(11-20)-oriented F<sub>6</sub>GaNiTl surface in P312, film thickness 5.2 Å / DFT (r2SCAN) / electron affinity 3.50 eV
Nb<sub>7</sub>Pt in R-3m, platinum-site palladium, 1 in every 4 substituted / DFT (PBEsol) / substitution energy 0.89 eV
SeV in P6<sub>3</sub>/mmc, vanadium-site rhodium, 1 in every 18 substituted / DFT (r2SCAN) (remark: not the ground state) / density of states within about 0.4 eV of the Fermi level 0.217 states/eV per atom / spin polarisation near the Fermi level 70.30 % / net spin moment of the cell 52 μB / largest spin moment on one atom 2.639 μB
Ga<sub>4</sub>Pt<sub>6</sub>Sr in P-6m2, gallium-site lead (9-fold site), 1 in every 12 substituted / MS1 (remark: doubtful: it includes the strain energy of another functional's geometry) / substitution energy 2.72 eV
paraelectric ISSb, antimony-site cadmium, 1 in every 8 substituted / r2SCAN+D3(BJ) / calculated widest gap near the Fermi level 1.902 eV / calculated gap between filled and empty levels 0.000 eV [measured: undoped ISSb (paraelectric, Pnma): optical gap 1.95 eV (300 K, optical absorption edge)]
(0001)-oriented hexagonal Br<sub>3</sub>La surface, film thickness 15.6 Å / hybrid DFT (HSE06) / surface energy 0.27 J/m²
CuAuSn in F-43m, (110) surface, 4.3 Å film / HSEsol / work function 4.33 eV
Cl<sub>6</sub>MgMn<sub>2</sub> in C2/m, neutral chlorine vacancy (next to 2 Mg and 1 Mn), cell size N<sub>atoms</sub> = 36 / r2SCANh (remark: not the ground state) / largest spin moment on one atom 4.599 μB
lithium niobite (LiNbO<sub>2</sub>), oxygen-site bromine, 1 in every 16 substituted / SevenNet-l3i5 (machine-learned potential) / substitution energy 5.28 eV
AgAu<sub>3</sub>Sb in C2/c / hybrid DFT (HSE06) / volume 19.0 Å³ per atom
YRhZn in P-62m, (10-10) surface, 18.3 Å film / r2SCAN+rVV10 / work function 3.13 eV
AgAuK<sub>2</sub>Te<sub>4</sub>Zr in C222 / BLYP / mean electron effective mass 0.35 electron masses